DFT results

Crystal & Space group & Case & Theory & Remark & ΔE_sub [eV] \\
\hline
hexagonal InGaO3 & P6_3/mmc & Rh_In center, sublattice concentration 1/6 & LDA & doubtful: it includes the strain energy of another functional's geometry & 2.44 \\
HfZn3Ga3 & R-3m & Cd_Ga center, sublattice concentration 1/12 & r²SCAN+SOC & doubtful: it includes the strain energy of another functional's geometry & 0.81 \\
Sr2Au & I4/mcm & Zn substituting for Au, 1 in 8 & PBEsol & - & 1.27 \\
CoPt2 & P-62m & Au_Pt center (12-fold site), sublattice concentration 1/18 & PBEsol & - & 0.55 \\
ScNiZn4 & Pmma & La_Sc center, sublattice concentration 1/4 & SevenNet-l3i5 (machine-learned potential) & - & 0.03 \\
InAuZrTe3 & P-1 & Zn_In center, sublattice concentration 1/6 & r²SCAN & - & 1.00 \\
9R-BaRuO3 & R-3m & Pb substituting for Ru (site 2 of 2), 1 in 6 & r²SCAN & - & 1.96 \\
laitakarite (Bi4Se3) & R-3m & Ge substituting for Bi (6-fold site), 1 in 16 & rVV10 & - & 0.31 \\
Bi3SbTe6 & P2_1/m & Si_Bi center (site 2 of 3), sublattice concentration 1/12 & HSE06 & doubtful: it includes the strain energy of another functional's geometry & 1.49 \\
Fe2Bi5O12 & P-1 & S substituting for O (site 3 of 4), 1 in 24 & r²SCAN+rVV10 & not the ground state; doubtful: it includes the strain energy of another functional's geometry & 2.10 \\
ScOF & Pnma & P_O center, sublattice concentration 1/16 & PBEsol & - & 8.70 \\
CoSn2 & I4/mcm & Fe_Co center, sublattice concentration 1/8 & r²SCAN & - & 0.69 \\
Ti2Pt9Ge & P4/mmm & Au_Pt center (site 1 of 4), sublattice concentration 1/18 & r²SCAN+rVV10 & - & 0.91 \\
Au3Cu & Pm-3m & Rh substituting for Cu, 1 in 8 & HSE06 & doubtful: it includes the strain energy of another functional's geometry & 0.95 \\
MgBi4O8 & P1 & Sn_Bi center (site 3 of 4), sublattice concentration 1/8 & HSE06 & - & -1.73 \\
Ti2GaN & P6_3/mmc & W_Ti center, sublattice concentration 1/16 & vdW-DF-cx & doubtful: it includes the strain energy of another functional's geometry & 2.24 \\
MgYAg6 & C2/m & Lu substituting for Y, 1 in 4 & HSE06 & - & 0.03 \\
MgNiN & P4_2/mmc & Sn_Mg center, sublattice concentration 1/8 & PET-OMat-S (machine-learned potential) & - & 2.57 \\
ordered Sn0.25Ge0.75 & R-3m & Al_Sn center, sublattice concentration 1/8 & LDA & - & -0.02 \\
LaYAuZn & F-43m & Ag_Au center, sublattice concentration 1/8 & SevenNet-0 (machine-learned potential) & - & 1.04 \\
HfSn3Se8 & P-1 & S_Se center (site 1 of 4), sublattice concentration 1/16 & MS0 & doubtful: it includes the strain energy of another functional's geometry & -0.37 \\
Cu2MnSiSe4 & Pmn2_1 & Bi_Si center, sublattice concentration 1/4 & r²SCAN+rVV10 & - & 1.47 \\
hexagonal YSi2 & - & Sn_Y center, sublattice concentration 1/8 & LDA & doubtful: it includes the strain energy of another functional's geometry & 3.57 \\
double perovskite Ba2YSbO6 & Fm-3m & Mo_Sb center, sublattice concentration 1/4 & r²SCAN & doubtful: the run may have ended in a false, metastable or unconverged electronic or spin state & -0.97 \\